First-principles data

[PET-OMat-S (machine-learned potential)] Zr3In2Ga (space group P4/mmm): volume = 21.1 Å³/atom
[PBEsol] Zr2RuN (space group Immm), in the unit cell of TiZr2N: calculated band gap = 0.00 eV
[LDA] Fe4TiMg (space group F-43m), ε = +1% along [111], all other strain components zero: energy relative to the unstrained cell = 1.301 meV/atom, uniaxial stress, positive in tension = 3.340 GPa
[r2SCAN] PtYb (space group Pm-3m), +2.4% biaxial strain in (111), no Poisson relaxation: energy relative to the unstrained cell = 15.97 meV/atom, mean in-plane stress, positive in tension = 4.741 GPa